Simulation summary

[PET-OMAD-S (machine-learned potential)] Cu2IrGa in No. 225: volume = 12.7 Å^3/atom
[DFT-PBE] wurtzite ZnS in P63mc: computed min. direct gap = 2.079 eV [experimental value: band gap = 3.91 eV (2H, 2 K, gap at Gamma)]